Simulation summary

Calculations on YRu₂GaSi in I4mm with hybrid DFT (HSE06) (remark: doubtful: it includes the strain energy of another functional's geometry) yield a formation energy of -0.82 eV per atom. Calculations on Zn₂SnSiAs₄ in I-4 with PET-MAD-S 1.6+D3(BJ) (machine-learned potential) yield a formation energy of -0.26 eV per atom. Calculations on Ta5Zn in P-62m with hybrid DFT (HSE06) yield a formation energy of 0.23 eV per atom. With rSCAN, we obtain for La₂SbTe in R3m a formation energy of -1.63 eV per atom. With SevenNet-0 (machine-learned potential), we obtain for CuScAl₄O₈ in R3m a formation energy of -2.74 eV per atom. Calculations on CaCoAlSi₂ in I-4m2 with mBEEF yield a formation energy of -0.39 eV per atom. With hybrid DFT (HSE06), we obtain for TiMoNiAl in F-43m a formation energy of -0.21 eV per atom. With SevenNet-l3i5+D3(BJ) (machine-learned potential), we obtain for LaFBrI in R3m a formation energy of -2.83 eV per atom. Calculations on Ba₂SrSO₆ in Fm-3m with SCAN+rVV10 yield a formation energy of -2.53 eV per atom. Calculations on CsIF in I4/mmm with DFT (r2SCAN) yield a formation energy of -2.02 eV per atom. With DFT (r2SCAN), we obtain for Sn₄PbGeS₂Te₄ in Cm a formation energy of -0.30 eV per atom. Calculations on Pt₇Te in Fm-3m with DFT (LDA) (remark: doubtful: it includes the strain energy of another functional's geometry) yield a formation energy of 0.10 eV per atom. Calculations on CaCu₄Sb₂ in R-3m with optB88-vdW (remark: doubtful: it includes the strain energy of another functional's geometry) yield a formation energy of -0.24 eV per atom. With PET-OMAD-S (machine-learned potential), we obtain for Zr3CN2 in P-3m1 a formation energy of -1.67 eV per atom. With RPA@r²SCAN, we obtain for ZrSi in Fm-3m a formation energy of -0.65 eV per atom. In the lab, ZrSi (B27, Pnma) shows a formation enthalpy of -35.3 kcal/mol, or -0.765 eV/atom (298 K). Calculations on PtRhCu₂ in Cmmm with OFR2 yield a formation energy of 0.03 eV per atom. Calculations on HfVSnS6 in R3 with vdW-DF3-opt1 yield a formation energy of -1.01 eV per atom. Calculations on Ga₃AlN₄ in Pmm2 with mBEEF (remark: doubtful: it includes the strain energy of another functional's geometry) yield a formation energy of -0.86 eV per atom. With MACE-MPA-0 (machine-learned potential), we obtain for Ta₂VMo in Fm-3m a formation energy of -0.08 eV per atom. Calculations on Os₃RuSe₈ in R-3 with DFT-PBEsol yield a formation energy of -0.31 eV per atom. Calculations on Ru₄CN₂O in P2/m with DFT (r2SCAN) yield a formation energy of 0.51 eV per atom. Calculations on InZn in Fd-3m with PET-OMAD-S (machine-learned potential) yield a formation energy of 0.18 eV per atom. Calculations on L12 CrCo3 in Pm-3m with DFT-PBEsol yield a formation energy of 0.01 eV per atom. Calculations on BaSrTiSeS₃ in P2₁ with hybrid DFT (HSE06) yield a formation energy of -1.96 eV per atom.